Computed values

Calculations on the third transition state for Si–N bond breaking in silicon nitride wet etching by aqueous H2PO4⁻ (cluster model Si(NH2)F2-NHSiH3) (3 further explicit waters, etchant at 1 mol/L, associative path; at this point: H transfer) with ωB97M-V/SMD//B3LYP-D4 yield a Wiberg index of the scissile Si–N bond to the leaving group of 0.57, an IAO net charge q(Si) of the central atom of 1.86 e and a q_IAO(leaving N) of -1.07 e.
Calculations on the first transition state in the aqueous cleavage of the Si-N bond of Si(SiH3)2(NH2)-NHSiH3 (a cluster model of silicon-rich nitride) by HF with H3O⁺ (3 further explicit waters, etchant at 1 mol/L, its parts already together, associative path; at this point: Si-F forms and 2 H transfers) with ωB97M-V/SMD//B3LYP-D4 yield a Wiberg index of the scissile Si–N bond to the leaving group of 0.84, an IAO net charge q(Si) of the central atom of 0.90 e, a q_IAO(leaving N) of -1.16 e and a WBI(Si–F, forming) of 0.12.
Calculations on the third intermediate in the aqueous cleavage of the Si-N bond of SiF3-NHSiH3 (a cluster model of silicon nitride) by acid hydrolysis with H3O⁺ (6 further explicit waters, etchant at 1 mol/L, associative path; at this point: adduct) with ωB97M-V/SMD//B3LYP-D4 yield a Wiberg index of the scissile Si–N bond to the leaving group of 0.46, an IAO net charge q(Si) of the central atom of 2.00 e, a q_IAO(leaving N) of -0.95 e and a Wiberg bond order (WBO) of the new silicon–oxygen bond of 0.74.
Calculations on the third transition state in the aqueous cleavage of the Si-N bond of Si(CH2SiH3)(OH)2-NHSiH3 (a cluster model of SiCN) by HO2⁻ (keeping its O-O bond) (3 further explicit waters, etchant at 1 mol/L, associative path; at this point: Si-N breaks and H transfer) with ωB97M-V/SMD//B3LYP-D4 yield a Wiberg index of the scissile Si–N bond to the leaving group of 0.32, an IAO net charge q(Si) of the central atom of 1.73 e and a q_IAO(leaving N) of -0.94 e.
Calculations on the first intermediate in the aqueous cleavage of the Si-N bond of Si(NHSiH3)(NH2)2-NHSiH3 (a cluster model of silicon nitride) by F⁻ with NH4⁺ (3 further explicit waters, etchant at 1 mol/L, its parts already together, associative path; at this point: adduct) with ωB97M-V/SMD//B3LYP-D4 yield a Wiberg index of the scissile Si–N bond to the leaving group of 0.73, an IAO net charge q(Si) of the central atom of 1.73 e, a q_IAO(leaving N) of -1.17 e and a Wiberg bond order (WBO) of the new silicon–fluorine bond of 0.34.
With ωB97M-V/SMD//B3LYP-D4, we obtain for the TS2 structure for aqueous-phase Si–N scission of Si(CH3)(NH2)2-NHSiH3 (a molecular model of SiCN) by the H2F3⁻ anion (3 further explicit waters, etchant at 1 mol/L, associative path; at this point: 2 H transfers) a Wiberg index of the scissile Si–N bond to the leaving group of 0.79, an IAO net charge q(Si) of the central atom of 1.72 e and a q_IAO(leaving N) of -1.18 e.
With ωB97M-V/SMD//B3LYP-D4, we obtain for the fourth intermediate in the aqueous cleavage of the Si-N bond of Si(NH2)2(OH)-NHSiH3 (a cluster model of silicon nitride) by acid hydrolysis with H3O⁺ (6 further explicit waters, etchant at 1 mol/L, associative path; at this point: adduct) a Wiberg index of the scissile Si–N bond to the leaving group of 0.76, an IAO net charge q(Si) of the central atom of 1.77 e and a q_IAO(leaving N) of -1.19 e.
Calculations on TS2 for the aqueous acid hydrolysis of the Si-N bond in the Si(NH2)3-NH2 silicon nitride cluster by H3O⁺ (2 further explicit waters, etchant at 1 mol/L, associative path; at this point: 3 H transfers) with ωB97M-V/SMD//B3LYP-D4 yield a Wiberg index of the scissile Si–N bond to the leaving group of 0.66, an IAO net charge q(Si) of the central atom of 1.72 e and a q_IAO(leaving N) of -0.98 e.
With ωB97M-V/SMD//B3LYP-D4, we obtain for the first transition state in the aqueous cleavage of the Si-N bond of Si(NH2)2F-N(SiH3)2 (a cluster model of silicon nitride) by OH⁻ with N(CH3)4⁺ (3 further explicit waters, etchant at 1 mol/L, its parts already together, associative path; at this point: Si-O forms and H transfer) a Wiberg index of the scissile Si–N bond to the leaving group of 0.70, an IAO net charge q(Si) of the central atom of 1.81 e, a q_IAO(leaving N) of -1.34 e and a WBI(Si–O, forming) of 0.15.
Calculations on Int-1 in the H3O⁺-assisted cleavage by H3PO4 of the Si-N bond of Si(NH2)2(OH)-N(SiH3)2, a cluster model of SiN, in aqueous solution (3 further explicit waters, etchant at 1 mol/L, its parts already together, associative path; at this point: adduct) with ωB97M-V/SMD//B3LYP-D4 yield a Wiberg index of the scissile Si–N bond to the leaving group of 0.69, an IAO net charge q(Si) of the central atom of 1.76 e and a q_IAO(leaving N) of -1.34 e.
With ωB97M-V/SMD//B3LYP-D4, we obtain for the second intermediate in the aqueous cleavage of the Si-N bond of SiF2-NH in the ring SiF2NH(SiH2NH) (a cluster model of silicon nitride) by F⁻ (3 further explicit waters, etchant at 1 mol/L, associative path; at this point: adduct) a Wiberg index of the scissile Si–N bond to the leaving group of 0.78, an IAO net charge q(Si) of the central atom of 1.96 e and a q_IAO(leaving N) of -1.20 e.
Calculations on the first intermediate in the aqueous cleavage of the Si-N bond of Si(NH2)2(OH)-NHSiH3 (a cluster model of silicon nitride) by HF (2 further explicit waters, etchant at 1 mol/L, associative path; at this point: adduct) with ωB97M-V/SMD//B3LYP-D4 yield a Wiberg index of the scissile Si–N bond to the leaving group of 0.74, an IAO net charge q(Si) of the central atom of 1.77 e and a q_IAO(leaving N) of -1.19 e.
With ωB97M-V/SMD//B3LYP-D4, we obtain for TS1 for F⁻ cleaving the Si-N bond of SiF3-NHSiH3, a Si3N4 cluster model, in water (2 further explicit waters, etchant at 1 mol/L, associative path; at this point: Si-F forms) a Wiberg index of the scissile Si–N bond to the leaving group of 0.86, an IAO net charge q(Si) of the central atom of 2.06 e, a q_IAO(leaving N) of -1.23 e and a WBI(Si–F, forming) of 0.06.
With ωB97M-V/SMD//B3LYP-D4, we obtain for the first intermediate in the aqueous cleavage of the Si-N bond of Si(NH2)2F-N(SiH3)2 (a cluster model of silicon nitride) by HO2⁻ (keeping its O-O bond) (3 further explicit waters, etchant at 1 mol/L, associative path; at this point: adduct) a Wiberg index of the scissile Si–N bond to the leaving group of 0.69, an IAO net charge q(Si) of the central atom of 1.77 e, a q_IAO(leaving N) of -1.32 e and a Wiberg bond order (WBO) of the new silicon–oxygen bond of 0.51.